{"formula": "orthorhombic B5N2P2As", "sg": "Imm2, no. 44", "xc": "r2SCAN", "remark": "doubtful", "static relative permittivity": 12.2}
{"formula": "2H-CuScO2", "case": "uniaxial strain ε = +2% along [0001]", "xc": "PBEsol", "static relative permittivity": 13.8}
{"formula": "tetragonal ZnBeGe2As4", "sg": "I-4, no. 82", "xc": "PBEsol", "remark": "doubtful", "static relative permittivity": 15.9}
{"formula": "Zn2SnSiN4", "sg": "I-4", "case": "+2% biaxial strain in the (001) plane", "xc": "r2SCAN+D3(BJ)", "static relative permittivity": 10.8}
{"formula": "Ga2AlAs2P", "sg": "Cm", "xc": "r2SCAN", "static relative permittivity": 11.5}
{"formula": "monoclinic Al2La2Se3S", "sg": "Cm, no. 8", "xc": "PBEsol", "remark": "doubtful", "static relative permittivity": 21.5}
{"formula": "rhombohedral barium hafnium sulfide (BaHfS3)", "sg": "R-3c, no. 167", "xc": "PBEsol", "remark": "doubtful", "static relative permittivity": 73.6}
{"formula": "layered lithium niobite", "case": "+2% (10-10) biaxial strain", "xc": "SOGGA", "static relative permittivity": 15.7}